Calculated properties

Within r2SCAN meta-GGA, interstitial H in amorphous InGaZnO4 (mean over O sites bonded to 3 Ga) (remark: a learned potential made the glass; not checked against measurements) is found to have a ΔE vs the average O site for the +1 charge state of 0.35 eV.